1. Sr interstitial in a-La₂O₃, charge state +2, averaged over cells: DFT-r2SCAN (remark: a learned potential made the glass; a saddle is unconfirmed) Bader atomic charge of Sr at the TS of the hop 1.49 e, saddle-point net spin moment for migration 0.0 μB, dNN(Sr) at the migration transition state 2.27 Å, strain energy of the glass at the transition state of migration 2.83 eV